DFT results

chlorinated rutile TiO2(110), with 2.6 terminal Cl and 2.6 bridging Cl per nm², surface Ti atom (bonded to 5 O, and to F of the adsorbate; 2.4 Å below the adsorbate-free surface's top heavy atom) beside reacted F2 (split into 2 × F (on Ti)), 0.87 nm⁻² coverage by r2SCAN+rVV10 (remark: other products may be lower) => shortest Ti-O bond distance 1.77 Å, maximum bond distance r_max(Ti–O) 2.13 Å, surface–adsorbate Ti–F bond length 1.94 Å